Within r²SCAN, AgCd2InSe4 in I-42m (remark: without LO-TO splitting) is found to have a top optical phonon of 204 cm-1. Within PET-OMat-S (machine-learned potential), Ta4CN in C2/m (remark: without LO-TO splitting) is found to have a top optical phonon of 646 cm-1. Within LDA, ordered Zn0.25Hg0.75Te in Amm2 (remark: without LO-TO splitting) is found to have a top optical phonon of 179 cm-1. Li2IrSb in F-43m was studied in WC (remark: without LO-TO splitting), where its top optical phonon equals 400 cm-1. Within PET-OMat-S (machine-learned potential), Sc3VP4 in P3m1 (remark: without LO-TO splitting) is found to have a top optical phonon of 358 cm-1. SnO in Pca21 (at 2 GPa) was studied in LDA (remark: without LO-TO splitting), where its top optical phonon equals 511 cm-1. Within PBEsol, Ta2V3Mn in R-3m (remark: without LO-TO splitting) is found to have a top optical phonon of 422 cm-1. MnHfN2 in P3m1 (keeping the ZnHfN2 lattice) was studied in PBEsol (remark: without LO-TO splitting), where its top optical phonon equals 584 cm-1. Within PET-OMat-S (machine-learned potential), Sc3FeRh2 in P4/mmm (remark: without LO-TO splitting) is found to have a top optical phonon of 283 cm-1. HgPb3Se3Te in R3m (at 4 GPa) was studied in GFN1-xTB (tight binding) (remark: without LO-TO splitting), where its top optical phonon equals 163 cm-1. Within r²SCAN, Mg6SSe2Te3 in Pm (-2.4% equibiaxial strain in (100)) (remark: without LO-TO splitting) is found to have a top optical phonon of 342 cm-1. CaPdAl6 in P4/mmm was studied in HISS (remark: without LO-TO splitting), where its top optical phonon equals 413 cm-1.